crystal & space group & case & functional & ε∞ used in AMSET \\
\hline
In2Zn3Te6 & C2 & temperature: 900, bands: hse06, carriers: electrons, doping: 19 & perturbation theory (r2SCAN) & 8.6 \\
GaS2 & P-1 & - & perturbation theory (r2SCAN) & 5.4 \\
BiSe2 & C2/m & - & perturbation theory (r2SCAN) & 15.0 \\
SbAs3Te6 & P21/m & - & perturbation theory (r2SCAN) & 24.9 \\
Cu2Ba4O7 & P21/c & - & perturbation theory (r2SCAN+U) & 6.1 \\
ThGeO4 & I41/amd & - & perturbation theory (r2SCAN) & 3.7 \\
Rb2As3 & Fmmm & - & perturbation theory (r2SCAN) & 5.2 \\
BiRbTe2 & R-3m & - & perturbation theory (r2SCAN) & 10.0 \\
BeCdSe2 & I-42d & temperature: 600, bands: hse06, carriers: electrons, doping: 19 & perturbation theory (r2SCAN) & 6.1 \\
GaZnLuO4 & P2/m & temperature: 600, bands: hse06, carriers: holes, doping: 19 & perturbation theory (r2SCAN) & 3.9 \\
InSbS3 & Pnma & - & perturbation theory (r2SCAN) & 8.4 \\
Zn2OSe & I-42d & - & perturbation theory (r2SCAN) & 6.1 \\
GaInCu2Te4 & I-4 & - & perturbation theory (r2SCAN) & 11.7 \\
SrAl2SiO3N2 & P212121 & - & perturbation theory (r2SCAN) & 3.3 \\
InMg2AgS4 & Pmn21 & temperature: 600, bands: hse06, carriers: electrons, doping: 19 & perturbation theory (r2SCAN) & 4.8 \\
V2CuLiO6 & R3 & temperature: 300, bands: hse06, carriers: electrons, doping: 19 & perturbation theory (r2SCAN+U) & 8.9 \\
MgGeSb2 & I-42d & - & perturbation theory (r2SCAN) & 13.0 \\
CdCu2Cl4 & P-42m & - & perturbation theory (r2SCAN) & 3.8 \\
Cu2BeGeS4 & I-4 & temperature: 600, bands: hse06, carriers: electrons, doping: 19 & perturbation theory (r2SCAN) & 7.9 \\
AgCd2AlS4 & I-4 & - & perturbation theory (r2SCAN) & 5.4 \\
Al4Sb3As & P-43m & - & perturbation theory (r2SCAN) & 9.8 \\
monoclinic Ga2S3 & Cc & - & perturbation theory (r2SCAN) & 5.5 \\
TiMg4N4 & Cmcm & temperature: 900, bands: hse06, carriers: holes, doping: 19 & perturbation theory (r2SCAN) & 5.2 \\
AuAsSe & Pca21 & - & perturbation theory (r2SCAN) & 15.6 \\